Calculated properties

HSE06 gives orthorhombic V3SiC [Cmcm] an average DOS within approximately ±0.2 eV of the Fermi level of 0.448 states/eV per atom. HSEsol+SOC gives a (10-10) film of Ca3IrAl3Si2 (about 12 Å thick (on the ordered crystal's own axes), with Ba for the outermost Ca) an average DOS within approximately ±0.2 eV of the Fermi level of 0.410 states/eV per atom. r2SCAN gives tetragonal InAg5Sr [I-4m2] an average DOS within approximately ±0.2 eV of the Fermi level of 0.355 states/eV per atom. TASK gives tetragonal Pd2PuSi2(1 0 0) surface [I4/mmm] (8.1 Å slab) (remark: not the ground state) an average DOS within approximately ±0.2 eV of the Fermi level of 0.999 states/eV per atom, an electron spin polarization in an energy window around EF of 58.55 % and a largest single-site spin moment (m_max) of 5.614 Bohr magnetons. r²SCAN+SOC predicts that MoCu4 [I4/mmm] has an average DOS within approximately ±0.2 eV of the Fermi level of 0.401 states/eV per atom. AM05 predicts that tetragonal In2CuAu6(0 0 1) surface [P42/mnm] (8.0 Å slab) has an average DOS within approximately ±0.2 eV of the Fermi level of 0.382 states/eV per atom. MS-B86bl predicts that a thin film exposing the (001) face of Co3Fe4 (slab thickness ca. 10 Å, Miller indices {100} in the underlying cubic lattice, Mn substitution at the outermost Fe positions) has an average DOS within approximately ±0.2 eV of the Fermi level of 0.241 states/eV per atom, an electron spin polarization in an energy window around EF of 21.94 % and a largest single-site spin moment (m_max) of 3.847 Bohr magnetons. HSE12s predicts that the (100) surface of CaScTaIr2 [I-4m2] (6.5 Å film) has an average DOS within approximately ±0.2 eV of the Fermi level of 0.638 states/eV per atom. HSE03+SOC predicts that cubic TlHg(1 1 0) surface [Pm-3m] (13.3 Å slab) has an average DOS within approximately ±0.2 eV of the Fermi level of 0.460 states/eV per atom. LDA gives the (001) surface of Mg5ZnGa6 [Immm] (6.3 Å film) an average DOS within approximately ±0.2 eV of the Fermi level of 0.485 states/eV per atom. PBEsol gives tetragonal PtRhScY(1 1 0) surface [P4mm] (11.7 Å slab) (remark: doubtful) an average DOS within approximately ±0.2 eV of the Fermi level of 0.532 states/eV per atom. r2SCAN gives rhombohedral YLaS2(11-20) surface [R-3m] (7.9 Å slab) an average DOS within approximately ±0.2 eV of the Fermi level of 0.584 states/eV per atom. HSE06 predicts that trigonal NiPt2PdGe2(11-20) surface [P3m1] (6.0 Å slab) has an average DOS within approximately ±0.2 eV of the Fermi level of 0.469 states/eV per atom. r2SCAN predicts that Mg2YAu2 [I4/mmm] has an average DOS within approximately ±0.2 eV of the Fermi level of 0.499 states/eV per atom. r²SCAN+SOC gives tetragonal ThAsS(1 0 0) surface [P4/nmm] (4.0 Å slab) an average DOS within approximately ±0.2 eV of the Fermi level of 0.575 states/eV per atom. mBEEF gives monoclinic Au4Pd2Ti(1 0 0) surface [C2/m] (9.0 Å slab) an average DOS within approximately ±0.2 eV of the Fermi level of 0.550 states/eV per atom. PBEsol gives a thin film exposing the (110) face of In4Eu (thickness ~9 Å, Tl replacing the outermost In atoms) (remark: doubtful) an average DOS within approximately ±0.2 eV of the Fermi level of 0.770 states/eV per atom and an electron spin polarization in an energy window around EF of 49.73 %. LDA gives tetragonal Ni2ZrGe3(0 0 1) surface [I4/mmm] (11.9 Å slab) an average DOS within approximately ±0.2 eV of the Fermi level of 0.655 states/eV per atom. r²SCAN+SOC predicts that monoclinic AlZn2Ba2(0 1 0) surface [C2/m] (9.9 Å slab) has an average DOS within approximately ±0.2 eV of the Fermi level of 0.604 states/eV per atom. PBEsol gives a thin film exposing the (001) face of CuAg4 (~11 Å slab cut parallel to {103} of the tetragonal parent structure, with Au occupying the outermost Ag sites) an average DOS within approximately ±0.2 eV of the Fermi level of 0.292 states/eV per atom. MS1 gives tetragonal Au4TiMg(1 1 0) surface [P4/mmm] (4.8 Å slab) an average DOS within approximately ±0.2 eV of the Fermi level of 0.841 states/eV per atom. HSE06 predicts that orthorhombic Au4Pd3Y(0 1 0) surface [Immm] (10.3 Å slab) has an average DOS within approximately ±0.2 eV of the Fermi level of 0.277 states/eV per atom. LDA gives a (110) film of BaCd (about 9 Å thick, with Sr for the outermost Ba) an average DOS within approximately ±0.2 eV of the Fermi level of 0.839 states/eV per atom. optB86b-vdW gives hexagonal Ga2Mg(0001) surface [P63/mmc] (10.2 Å slab) an average DOS within approximately ±0.2 eV of the Fermi level of 0.374 states/eV per atom. r2SCAN predicts that tetragonal Sc4CS3(1 0 0) surface [I4/mmm] (12.6 Å slab) has an average DOS within approximately ±0.2 eV of the Fermi level of 0.427 states/eV per atom. optPBE-vdW predicts that the (3 1 1) surface of awaruite (FeNi3) (6.3 Å slab) has an average DOS within approximately ±0.2 eV of the Fermi level of 1.049 states/eV per atom, an electron spin polarization in an energy window around EF of -65.93 % and a largest single-site spin moment (m_max) of 2.976 Bohr magnetons. HSE06 predicts that tetragonal Au5Hf3(1 1 0) surface [P4/mmm] (4.9 Å slab) has an average DOS within approximately ±0.2 eV of the Fermi level of 0.420 states/eV per atom. WC predicts that rhombohedral Al2Y4La(10-11) surface [R-3m] (13.5 Å slab) has an average DOS within approximately ±0.2 eV of the Fermi level of 1.488 states/eV per atom. LDA gives the (001) surface of Fe8Sn [I4/mmm] (3.6 Å film) an average DOS within approximately ±0.2 eV of the Fermi level of 1.104 states/eV per atom, an electron spin polarization in an energy window around EF of -64.83 % and a largest single-site spin moment (m_max) of 2.608 Bohr magnetons. HISS gives a thin film exposing the (100) face of Ni4Ir (slab thickness ca. 8 Å, Miller indices {310} in the underlying cubic lattice, Pt substitution at the outermost Ni positions) an average DOS within approximately ±0.2 eV of the Fermi level of 0.218 states/eV per atom, an electron spin polarization in an energy window around EF of -1.42 % and a largest single-site spin moment (m_max) of 1.299 Bohr magnetons. PBEsol predicts that trigonal LaMg2As2(11-20) surface [P-3m1] (10.9 Å slab) has an average DOS within approximately ±0.2 eV of the Fermi level of 0.411 states/eV per atom. HSE12s gives tetragonal Pd3Pt4Sb(1 0 0) surface [I4/mmm] (7.9 Å slab) an average DOS within approximately ±0.2 eV of the Fermi level of 0.778 states/eV per atom.